Calculated properties

PBE predicts that MgFeB4 (11-20) [P6/mmm] (9.0 Å film) has a calculated band gap of 0.00 eV.

PBE predicts that nitrogen substituting for carbon (site 3 of 5) in Hf7ZrC8 [C2/m] (12.5% N) has a lattice constant a of 10.38 Å, a lattice constant b of 4.640 Å, a lattice constant c of 9.287 Å, a mean distance from the doped site to its 6 nearest neighbours of 2.327 Å and a change in volume per atom of -0.813 %.

PBE gives Sn3Ge3SeS2Te3 (010) [Cm] (12.4 Å film) a calculated band gap of 0.68 eV.

PBE predicts that WSiGe (010) [Pmmn] (12.1 Å film) has a surface energy of 1.88 J/m2.

SCAN predicts that CoAg [P-6m2] has a density of states within about 0.4 eV of the Fermi level of 0.544 states/eV per atom, a spin polarisation near the Fermi level of -51.75 % and a largest spin moment on one atom of 1.926 μB.

PBE0@PBE gives an atomically thin sheet of SnPtS4 [C2/m] (2 layers) a calculated smallest direct gap of 2.753 eV.

PBEsol gives bcc Fe (001) (7.0 Å film) a work function of 3.99 eV. As measured, it has a work function of 4.68 eV (bcc, single crystal, (001) face).

HSE06 predicts that an atomically thin sheet of MoTe2 has an ionization energy of 5.23 eV.

PBE gives Mg6SeS2Te3 [P-62m] a volume of 22.8 Å³/atom.

PET-OMAD-S+D3(BJ) (machine-learned potential) predicts that a sheet of alpha-MgCl2 [R-3m] (3 layers) has a cleavage energy of 0.29 J/m2.

LAK predicts that a neutral tin vacancy (9-fold site) in ferroelectric SnPS3 (40-atom cell) has a calculated widest gap near the Fermi level of 1.408 eV and a calculated gap between filled and empty levels of 1.102 eV.

LDA predicts that Zr (001) [Fm-3m] (6.8 Å film) has a density of states within about 0.2 eV of the Fermi level of 1.958 states/eV per atom.

PBEsol gives a neutral Li-on-S antisite in Li2S [Immm] (under +3.6% of biaxial strain in the (110) plane, 24-atom cell, Li-rich) (remark: doubtful: it includes the strain energy of another functional's geometry) a defect formation energy of 2.19 eV.

PW91 gives the (100) surface of Pt4Pd [C2/m] (12.0 Å film) (remark: doubtful: it includes the strain energy of another functional's geometry) a surface energy of 1.95 J/m2.

MACE-MPA-0 (machine-learned potential) gives Al2SbP [R3m] an energy of formation of -0.32 eV/atom.

PBEsol gives Be3ZnSTeSe2 (010) [Cm] (15.2 Å film) (remark: doubtful: it includes the strain energy of another functional's geometry) a surface energy of 0.69 J/m2.